DFT results

r²SCAN run on Ba2MoO4 [I4/mmm] finished: magnetic moment per atom = 0.00 Bohr magnetons per atom
PBEsol run on intermetallic Pt2Be [I4/mmm, No. 139] finished: magnetic moment per atom = 0.00 Bohr magnetons per atom
r²SCAN+rVV10 run on YBi2Se4Cl [C2/m] finished: magnetic moment per atom = 0.00 Bohr magnetons per atom
r²SCAN run on lithium zirconium oxide Li6Zr2O7 [C2/c, No. 15] finished: magnetic moment per atom = 0.00 Bohr magnetons per atom
r²SCAN+rVV10 run on Li2CaSiO4 [I-42m] finished: magnetic moment per atom = 0.00 Bohr magnetons per atom
r²SCAN+rVV10 run on Rb2Hg2PdCl8 [C2/m] finished: magnetic moment per atom = 0.00 Bohr magnetons per atom
r²SCAN run on CuSiAsS [R3m] finished: magnetic moment per atom = 0.00 Bohr magnetons per atom
PBEsol run on intermetallic ZrAu [Pm-3m, No. 221] finished: magnetic moment per atom = 0.00 Bohr magnetons per atom
r²SCAN run on CaSn2 [P-3m1] finished: magnetic moment per atom = 0.00 Bohr magnetons per atom
r²SCAN run on Rb3BrF2 [Immm, No. 71] finished: magnetic moment per atom = 0.00 Bohr magnetons per atom
r²SCAN run on lithium rhodium germanide Li2RhGe [Fm-3m, No. 225] finished: magnetic moment per atom = 0.00 Bohr magnetons per atom
r²SCAN+rVV10 run on intermetallic SrTl2 [P63/mmc, No. 194] finished: magnetic moment per atom = 0.00 Bohr magnetons per atom
r²SCAN+rVV10 run on KSbF6 [P42/mcm] finished: magnetic moment per atom = 0.00 Bohr magnetons per atom
r²SCAN+D4 run on LaCuOI2 [P4/nmm, No. 129] finished: magnetic moment per atom = 0.00 Bohr magnetons per atom
r²SCAN run on lithium platinum phosphide Li5Pt2P2 [R-3m, No. 166] finished: magnetic moment per atom = 0.00 Bohr magnetons per atom
r²SCAN run on palladium diphosphide [Cmmm, No. 65] finished: magnetic moment per atom = 0.00 Bohr magnetons per atom